Simulation summary

amorphous phase of InGaZnO₄ (270 K/ps quench), Zn atom (neighbours O at 1.83, 1.88 and 1.97 Å; nearest metal Zn at 2.80 Å; 2.24 Å from the defect) at interstitial H (charge +1; as a hydroxyl; nearest metals Zn at 2.2 Å, Ga at 2.4 Å, Zn at 2.6 Å, Zn at 2.7 Å and In at 2.7 Å)
functional: LAK ΔSCF on r²SCAN geometries
remark: not checked against measurements; a learned potential made the glass; without the cell's charged background, about 0.2 eV higher per unit of positive charge
ΔBE(Zn 2p) relative to the Zn mean in the defect-free film: 1.10 eV